GGA-PBEsol run on BaBe2As2 (I4/mmm, No. 139), on the lattice of BaBe2P2 finished: electronic density of states near the Fermi level (within about 0.2 eV) = 0.066 states/eV per atom
HSEsol run on Ta2Fe (P-3m1, No. 164), at 2.5 GPa finished: electronic density of states near the Fermi level (within about 0.2 eV) = 0.270 states/eV per atom
r²SCAN run on LaCuAl (P-62m, No. 189) finished: electronic density of states near the Fermi level (within about 0.2 eV) = 0.547 states/eV per atom
MGGAC run on IrB (Immm) finished: electronic density of states near the Fermi level (within about 0.2 eV) = 0.343 states/eV per atom, average electron speed at the Fermi level = 5.490 10⁵ m/s
GGA-PBEsol run on Er2BiTe (R-3m, No. 166), at 4.5 GPa (remark: doubtful) finished: electronic density of states near the Fermi level (within about 0.2 eV) = 3.682 states/eV per atom
MS0 run on CaZrIr2 (P4/mmm, No. 123) (remark: doubtful) finished: electronic density of states near the Fermi level (within about 0.2 eV) = 0.389 states/eV per atom, average electron speed at the Fermi level = 5.229 10⁵ m/s
mBEEF run on Rh2CdPb3 (Fmmm) finished: electronic density of states near the Fermi level (within about 0.2 eV) = 0.714 states/eV per atom
GGA-PBEsol run on CuPtB2 (I-4m2, No. 119), at 4.5 GPa finished: electronic density of states near the Fermi level (within about 0.2 eV) = 0.268 states/eV per atom, average electron speed at the Fermi level = 7.753 10⁵ m/s